Calculations on the P + Kr system (two neutral atoms in free space) (lowest electronic state identified) with scalar-relativistic r2SCAN yield a highest occupied one-electron energy level at an internuclear separation of 1.8 Å of -3.86 eV, a highest occupied one-electron energy level at an internuclear separation of 2 Å of -4.02 eV, a highest occupied one-electron energy level at an internuclear separation of 2.2 Å of -4.17 eV, a highest occupied one-electron energy level at an internuclear separation of 2.4 Å of -4.39 eV, a highest occupied one-electron energy level at an internuclear separation of 2.6 Å of -5.10 eV and a highest occupied one-electron energy level at an internuclear separation of 2.8 Å of -5.63 eV.
With DFT (r2SCAN), we obtain for an O atom (bonded to 1 Ga and 2 Zn; 2.49 Å from the defect) at an O vacancy holding two H (charge +2; as one H on metal and a hydroxyl; the missing O was bonded to 2 In, 1 Ga and 1 Zn; nearest metals In at 2.0 Å, Zn at 2.1 Å, Ga at 2.3 Å, In at 2.8 Å and Zn at 3.2 Å) in amorphous InGaZnO4 (a-InGaZnO4) (remark: not checked against measurements; a learned potential made the glass; without the cell's charged background, about 0.2 eV higher per unit of positive charge; with the core hole its sign may differ) an initial-state O 1s core-level binding energy shift relative to the O average in the defect-free film of -0.04 eV and a ΔEB(O 1s, initial state) with respect to the same site in the defect-free cell of 0.24 eV.
With r2SCAN + Boltzmann transport with electron-phonon scattering, we obtain for Heusler Au2ZrIn (remark: this method missed its lab check on Hall coefficients for a constant mean free path) an ordinary RH (295 K, B → 0) of -4.68 ×10⁻¹⁰ m³/C and a phonon-limited Hall mobility μH at 295 K of 19 cm²/(V s).
With HSE06 + Boltzmann transport with a constant mean free path, we obtain for the sodium tin arsenide NaSn2As2 [R-3m, rhombohedral] (r2SCAN-relaxed structure) (remark: not checked against measurements; without dispersion, so weakly bound layers or chains may lie too far apart) an orbital magnetoresistance with the field perpendicular to the current (three-axis average, field × mean free path = 100 T nm) of 0.93 %, an orbital magnetoresistance with the field perpendicular to the current (three-axis average, field × mean free path = 1000 T nm) of 40 %, an orbital magnetoresistance with field parallel to current (average of three axes, B times mean free path = 100 T nm) of 0.53 % and an orbital magnetoresistance with field parallel to current (average of three axes, B times mean free path = 1000 T nm) of 20 %.
Calculations on the reaction OH* + BuPO3H2 → O2P(OH)Bu* + H2O (BuPO3H2 = butylphosphonic acid) on methylated amorphous SiO2 as a model for SiOCH, with 2.8 Si–CH3 nm⁻² and 1.4 OH nm⁻² (supercell area 1.45 nm², p_gas = 10 Pa) with transition-state theory on optB88-vdW//r2SCAN+rVV10 (remark: not checked against measurements; one patch of a glass that a learned potential made; the slab may have a lower form) yield an Arrhenius activation energy of the gaseous product's desorption step, 250 °C of 0.41 eV and a log10 k_des (k_des in s⁻¹) for the gaseous product at 250 °C of 11.2.
Calculations on wurtzite GaN with Zn on 12.5% of the cation sites and compensating vacancies on 4.17% of the N sites (stress-free, one quasi-random Ga42Zn6N46 cell) with DFT (PBEsol) (remark: not checked against measurements) yield an electromechanical coupling coefficient k_t² of 1.7 %.
With CCSD(T)//ωB97X-D3(BJ), we obtain for the gas-phase dissociation YH(OMe)2 → YH(OMe) + OCH3 (remark: not checked against measurements) a BDE(0 K) of 5.04 eV.
Calculations on nitrogen at the (11-24)[1-100] symmetric tilt grain boundary in hcp ruthenium (A = 0.65 nm² per solute) with RPBE (remark: the same calculation in r2SCAN missed its lab check) yield a solute trapping energy at the most stable trap site relative to an interstitial site in bulk Ru, negative if trapped of -1.67 eV.
With r2SCAN+rVV10, we obtain for Mo-substituted orthorhombic Pca2_1 ZrO2 (Mo on 12.5% of cation sites) compensated by vacancies on 6.25% of cation sites (at zero stress, single quasirandom Zr26Mo4O64 supercell without domain walls, tensor axes: 1 long axis, 3 along P (P = 0 in fluorite)) (remark: not checked against measurements) an elastic stiffness coefficient c11 (Voigt notation) of 227 GPa, an elastic stiffness coefficient c22 (Voigt notation) of 300 GPa, an elastic stiffness coefficient c33 (Voigt notation) of 316 GPa, an elastic stiffness coefficient c23 (Voigt notation) of 104 GPa, an elastic stiffness coefficient c13 (Voigt notation) of 70 GPa and an elastic stiffness coefficient c12 (Voigt notation) of 93 GPa.
Calculations on the La-Pt-In compound LaPtIn [P-62m, hexagonal] (r2SCAN-relaxed structure) with r2SCAN+SOC + Boltzmann transport with a constant mean free path (remark: not checked against measurements) yield an orbital magnetoresistance with the field perpendicular to the current (three-axis average, field × mean free path = 100 T nm) of 2.0 %, an orbital magnetoresistance with the field perpendicular to the current (three-axis average, field × mean free path = 1000 T nm) of 61 %, an orbital magnetoresistance with field parallel to current (average of three axes, B times mean free path = 100 T nm) of 1.0 % and an orbital magnetoresistance with field parallel to current (average of three axes, B times mean free path = 1000 T nm) of 21 %.
With r2SCAN-D4//ωB97X-D3(BJ), we obtain for the gas-phase dissociation GaF3(PMe3) → GaF2(PMe3) + F (remark: not checked against measurements) a BDE(0 K) of 5.55 eV.
Calculations on the elementary step SiH3F* + * → SiH2F* + H* on Mo3Si(110) with Si termination with rev-vdW-DF2 (remark: not checked against measurements) yield a ΔEr (each adsorbed species calculated separately) of 0.34 eV.
With transition-state theory on rev-vdW-DF2//r2SCAN+rVV10, we obtain for the reaction MoCl5 → MoCl4* + Cl* at a full inhibitor layer of ethanol (bound by EtOH + OH* → C2H5O* + H2O; 4.7 per nm²) on a-Ta2O5 with an OH site density of 4.7 sites/nm² (supercell area 1.27 nm², p_gas = 10 Pa) (remark: not checked against measurements; an unconfirmed saddle; in the adsorbed product the ligand only bridges to the surface; one patch of a glass that a learned potential made; the product can fall back, so it assumes a further step that takes 1 s; the slab has a lower form; with estimated vibrations) a log10 of the net turnover frequency in s⁻¹ at 250 °C, neglecting competing reactions of -14.6, a log10 of the net turnover frequency in s⁻¹ at 400 °C, neglecting competing reactions of -14.3 and a log10 of the net turnover frequency in s⁻¹ at 550 °C, neglecting competing reactions of -14.1.
With LC-ωPBE-D3(BJ)/SMD//B3LYP-D4 with no outer waters, we obtain for the aqueous conversion of [Al(C6H8N3O2)(H2O)3]²⁺ (octahedral, singlet, ligand bound by 1 amine N, 1 carboxyl O and 1 ring N, protonated at ring N) to [Al(C6H10N3O2)(OH)2(H2O)2]²⁺ (trigonal bipyramidal, singlet, ligand bound by 1 carboxyl O, protonated at amine N and ring N ×2) (balanced by liquid water; ligand, in any protonation state: L-histidinate) (remark: not checked against measurements) a Gibbs energy change under standard-state conditions at 25 °C of 13.1 kJ/mol.
Calculations on the reaction Si-H* + MoO2Cl2 → Si-MoO2Cl* + HCl on (0001)-oriented 4H-SiC whose topmost Si atoms each carry one chemisorbed H (supercell area 0.98 nm², p_gas = 10 Pa) with transition-state theory on rev-vdW-DF2//r2SCAN+rVV10 (remark: this method missed its lab check on sticking probabilities; a lower path may exist; on the hexagonally stacked one of this polytype's two terraces; with estimated vibrations) yield a log10 of the net turnover frequency in s⁻¹ at 150 °C, neglecting competing reactions of -28.8, a log10 of the net turnover frequency in s⁻¹ at 250 °C, neglecting competing reactions of -23.4, a log10 of the net turnover frequency in s⁻¹ at 350 °C, neglecting competing reactions of -19.7 and a log10 of the net turnover frequency in s⁻¹ at 450 °C, neglecting competing reactions of -17.1.
With rev-vdW-DF2, we obtain for AlH3Cl surface species on an Al3Ta(110) slab with aluminum termination a shortest Al(adsorbate)–Al(surface) bond length of 2.69 Å, a nearest surface Ta distance from adsorbate Al of 2.72 Å, a nearest surface Al distance from adsorbate Cl of 2.46 Å, a nearest surface Al distance from adsorbate H of 1.74 Å, an Al–Cl bond length in the adsorbate of 2.33 Å and a longest intra-adsorbate Al-H bond length of 1.87 Å.
Calculations on Ba-doped antipolar orthorhombic Pbca Hf0.5Zr0.5O2 with 6.25% Ba on the cation sites and 3.12% charge-compensating O vacancies on the O sites (fully relaxed, single Hf15Zr15Ba2O62 SQS) with DFT (r2SCAN) (remark: not checked against measurements) yield a shortest lattice parameter of the pseudocubic cell of 5.027 Å, an intermediate axis length of the pseudocubic unit cell of 5.144 Å and a longest edge of the pseudocubic cell of 5.298 Å.
With dielectric-dependent range-separated hybrid r2SCAN, we obtain for hafnium atom replacing tellurium in a free-standing 2H-MoTe2 monolayer a q at EF = E_VBM + Eg/2 of 0.00 e, a q_max (stable charge states) of 1 e and a most negative stable charge state of -1 e.
Calculations on the Ag + Os system (two neutral atoms in free space) (lowest-lying state found, measured from the free-atom dissociation limit) with scalar-relativistic PBE0 (remark: not checked against measurements) yield an interaction energy at a separation of 0.4 Å of 7969.2 eV, an interaction energy at a separation of 0.45 Å of 5510.4 eV, an interaction energy at a separation of 0.5 Å of 3914.1 eV, an interaction energy at a separation of 0.6 Å of 2129.1 eV, an interaction energy at a separation of 0.7 Å of 1219.3 eV and an interaction energy at a separation of 0.8 Å of 709.9 eV.
With PBEsol on rescaled r2SCAN geometries, we obtain for a freestanding 0.94-nm-thick (110)-oriented thin film of Nb [Im-3m, cubic] (number of atomic layers N = 4) (remark: not checked against measurements) an excess energy with respect to bulk at 0 K of 0.544 eV/atom and an effective surface energy γ_eff at 0 K (excess energy per nominal area) of 2.29 J/m2.
Calculations on a Ga atom (bonded to 6 O; 3.85 Å from the defect) at an O vacancy holding one H (charge +1; as H on metal; the missing O was bonded to 3 Ga; nearest metals Ga at 1.7 Å, Ga at 2.5 Å, Ga at 2.6 Å, Ga at 3.6 Å and Ga at 3.6 Å) in amorphous Ga2O3 (a-Ga2O3) with LAK on r2SCAN geometries (remark: such values missed their lab check; a learned potential made the glass; includes a lasting rearrangement of the glass) yield a ⁷¹Ga quadrupolar coupling constant C_Q of -18.9 MHz.
With HSE06 on r2SCAN geometries, we obtain for an In atom (bonded to 6 O at 2.10 to 2.26 Å) in amorphous In-Zn oxide (In:Zn = 5:1) (defect-free, quenched sample 1) (remark: such values missed their lab check, which had only other elements; a learned potential made the glass) a ¹¹⁵In NMR quadrupolar coupling parameter C_Q of 67 MHz.
Calculations on the O_i defect in tantalum nitride Ta2N [P-31m, trigonal] (most favorable position, O surrounded by 6 Ta and 2 N atoms) with DFT (r2SCAN) yield a Bader charge on O of -1.39 e and a volume of the O atom's Bader basin of 8.5 Å³.
Calculations on an ordered monolayer of the alcohol C4H10O (R-OH → RO* + H*, R = butyl, H* on a surface anion) on bare (-111)-oriented monoclinic HfO2 surface with BEEF-vdW on rev-vdW-DF2 geometries (remark: not checked against measurements; a small difference, which magnifies errors; at one density or more, protons moved, so the layer isn't quite the equation's product) yield a differential reaction energy per molecule from 2.29 to 4.58 molecules/nm² (negative = favorable) of -1.0 eV.
Calculations on the N_O–H_i pair in anatase TiO2 (charge +1, spin 1/2, about Cs symmetry, nucleus: O with 3 Ti at 1.94 to 1.96 Å, 2.9 Å from the atom with the most spin, mean of 2 alike) with hybrid DFT (HSE06) (remark: this charge is never the stable one) yield an oxygen-17 hyperfine interaction tensor eigenvalue closest to zero of -0.85 MHz, a principal component of A(¹⁷O) with the second-largest magnitude of -0.98 MHz, a largest-magnitude principal value of the ¹⁷O hyperfine tensor of -15.1 MHz and a core-polarization contribution to the ¹⁷O isotropic hyperfine coupling constant of 3.83 MHz.
With r2SCAN+rVV10, we obtain for HF/ZrN(100), clean surface (coverage 0.73 per nm², reacted: split into F (on Zr) and H (on Zr), 1 F-H bond opened) (remark: the program warned about an electronic state) an Ec^nl contribution to E_ads of -0.03 eV.
With transition-state theory with Eckart tunneling on PW6B95-D3(BJ)//ωB97X-D3(BJ), we obtain for the homogeneous gas-phase protolytic reaction between Ni(CH2CHCH2)2 and HCOOH producing Ni(CH2CHCH2)(HCOO) and CH3CHCH2 (remark: the same calculation in ωB97M-V missed its lab check on rates) a base-10 logarithm of the limiting high-pressure rate constant k∞ in cm³ molecule⁻¹ s⁻¹ at 100 °C of -20.3, a base-10 logarithm of the limiting high-pressure rate constant k∞ in cm³ molecule⁻¹ s⁻¹ at 200 °C of -19.2, a base-10 logarithm of the limiting high-pressure rate constant k∞ in cm³ molecule⁻¹ s⁻¹ at 300 °C of -18.4 and a base-10 logarithm of the limiting high-pressure rate constant k∞ in cm³ molecule⁻¹ s⁻¹ at 400 °C of -17.8.
With r2SCAN+rVV10, we obtain for polar orthorhombic (Pca21) Hf0.5Zr0.5O2 with Si on 6.25% of the cation sites (clamped to the polar phase's (001) plane at -2% biaxial strain, in its own lowest orientation, one quasi-random Hf15Zr15Si2O64 cell) (remark: not checked against measurements) a relative energy (polar Pca2_1 film = 0) of -8.9 meV per formula unit.
Calculations on the He + As system (two neutral atoms in free space) (lowest electronic state found, head-on collision, vs. center-of-mass energy) with scalar-relativistic MP2 (remark: not checked against measurements) yield a distance of closest approach r0 at E = 1000 eV of 0.2316 Å and a distance of closest approach r0 at E = 3000 eV of 0.1319 Å.
With harmonic transition-state theory on optB88-vdW//rev-vdW-DF2, we obtain for *SiFCH3 → *SiCH3 + *F over Mo(110) (remark: the same calculation in rev-vdW-DF2 missed its lab check on barriers) a log₁₀ of the forward rate constant kf (s⁻¹) at 200 °C of 11.4, a log₁₀ of the forward rate constant kf (s⁻¹) at 300 °C of 11.6, a log₁₀ of the forward rate constant kf (s⁻¹) at 400 °C of 11.9 and a log10 of the site-normalized backward rate constant in s⁻¹ at unit coverages, 300 °C of 6.1.
With DFT (PBEsol), we obtain for w-AlN with 25% In on the cation sublattice, ordered as complete columns parallel to c (stress-free conditions, Al36In12N48 computational cell, 48 formula units reversing polarization by the lowest-barrier unconstrained path located) (remark: not checked against measurements) a polarization reversal barrier of 93.6 meV per formula unit.
Calculations on indium interstitial in amorphous InGaZnO4 (charge q = +3, EF − E_VBM = Eg/2, mean of the per-cell minimum-energy sites) with DFT (r2SCAN) (remark: not checked against measurements; a learned potential made the glass) yield a solution energy relative to bulk In of -2.68 eV and a solution energy referenced to the isolated In atom of -5.08 eV.